Calculated properties

When K4BiTa3O12 in Im-3m is calculated with r²SCAN, the effective mass of electrons is 0.30 m₀.
When La₁₁O₂₄Y₅ in C2 is calculated with r²SCAN, the elastic constant C46 is -0.4 GPa.
When NiPd2O2(SeO4) in C2/c is calculated with r²SCAN+U, the number of electrons in occupied 3d states per Ni atom is 8.2, the Ni 3d-band center vs. VBM (occupied states) is -3.62 eV, the number of electrons in occupied 4d states per Pd atom is 8.1, the Pd 4d-band center vs. VBM (occupied states) is -3.48 eV, the number of electrons in occupied 4p states per Se atom is 2.1 and the Se 4p-band center vs. VBM (occupied states) is -6.14 eV.
We ran r²SCAN+U+rVV10 on ordered K₀.₅Li₀.₅FeI₄ in C2/m and found that its size of the Li NMR quadrupolar coupling C_Q is 0.027 MHz, its max. NQR freq. (Li) is 0.015 MHz, its electric field gradient V_zz at Fe is -1.43 ×10²¹ V/m² and its Fe quadrupolar asymmetry parameter η_Q is 0.18.
When CaCuSr₂ in Cmcm is calculated with r²SCAN, the mean Bader basin volume V_Bader of Sr is 30.6 Å^3, the mean Bader basin volume V_Bader of Ca is 37.4 Å^3 and the mean Bader basin volume V_Bader of Cu is 54.8 Å^3.
We ran r²SCAN on La7Bi in Fm-3m and found that its mean Bader basin volume V_Bader of La is 32.8 Å^3 and its mean Bader basin volume V_Bader of Bi is 43.7 Å^3.
We ran HSE06 on Li₃Se₈Y₃Zr in R3̄m and found that its calculated smallest direct gap is 2.00 eV, its calculated electronic band gap E_g with SOC included is 1.86 eV and its calculated smallest direct gap including spin–orbit coupling (SOC) is 1.86 eV.
When PdAg2Au4 in Cmmm is calculated with r²SCAN, the real part of the dielectric function at 633 nm is -11 and the ε″(633 nm) is 10.
When MnO₈P₂V in P1 is calculated with r²SCAN+U, the dE_g/dP is -6.7 meV/GPa, the calculated derivative of the band gap with respect to ln V is 0.90 eV, the calculated a_V (lowest direct gap) is 0.85 eV, the slope of ln(magnetic moment) vs. ln(volume) is 0.18 and the inverse volume compressibility is 135 GPa.
When Cl₇Cs₃Sb in P4/mbm is calculated with r²SCAN+rVV10, the electric field gradient V_zz at Sb is -2.66 ×10²¹ V/m², the Sb quadrupolar asymmetry parameter η_Q is 0.38, the size of the Sb NMR quadrupolar coupling C_Q is 34.9 MHz and the max. NQR freq. (Sb) is 10.2 MHz.
When Pd₂Rh₅Ru in I4/mmm is calculated with r²SCAN, the Fermi-level DOS projected onto Ru 4d orbitals (per eV per Ru atom) is 1.57, the Fermi-level DOS projected onto Rh 4d orbitals (per eV per Rh atom) is 1.15 and the Fermi-level DOS projected onto Pd 4d orbitals (per eV per Pd atom) is 1.04.
When AcO₇RbTa₂ in P4/mmm is calculated with r²SCAN, the E_form is -3.22 eV/atom.
We ran r²SCAN on Ta5Mo4Ni in P4/mmm and found that its average QTAIM charge of Ta is 0.65 e, its average QTAIM charge of Mo is -0.58 e and its average QTAIM charge of Ni is -0.95 e.
When HNaS₃ in P2₁ is calculated with r²SCAN, the distance to the convex hull is 39 meV/atom, the cohesive energy (E_coh) is 2.90 eV/atom and the crystal density is 2.02 g/cc.
We ran r²SCAN+rVV10 shifted to the HSE06 gap on Cl₂Ge in C2/c and found that its direct-transition absorption onset at α = 1 × 10⁴ cm⁻¹ is 3.53 eV, its calculated blueshift of the absorption onset from the bandgap is 0.57 eV, its direct-transition absorption onset at α = 10 × 10⁴ cm⁻¹ is 3.95 eV, its coefficient of direct absorption for 589 nm light is 0.00 per μm and its maximum theoretical PV efficiency for a 0.5-micrometer-thick absorber (direct absorption only) is 1.4 %.
We ran r²SCAN on ordered Ga₀.₅Al₁.₅O₃ in R3̄ and found that its in-plane (ab) hole effective mass is 3.2 m₀ and its m_h* along c is 3.2 m₀.